r2SCAN meta-GGA run on As₄Te₃ (No. 166) finished: volume = 26.6 Å³/atom
TPSS run on CN (No. 216) finished: DOS within ~0.2 eV of EF = 0.591 states/eV per atom, average electron speed at the Fermi level = 6.061 10⁵ m/s